DFT results

OH-terminated amorphous SiO2 (4.1 OH nm⁻²), reaction O-H* + GeCl4 → O-GeCl3* + HCl, 1.45 nm² periodic slab, gas held at 10 Pa by transition-state theory on r2SCAN+rVV10 (remark: not checked against measurements; one patch of a glass that a learned potential made; the slab has a lower form) -> Arrhenius activation energy of the gaseous product's desorption step, 250 °C 0.31 eV, base-10 logarithm of the Arrhenius A factor for release of the gaseous product from the surface, in s⁻¹, at 250 °C 15.3, log10 of the rate coefficient for desorption of the gaseous product in s⁻¹ at 250 °C 12.3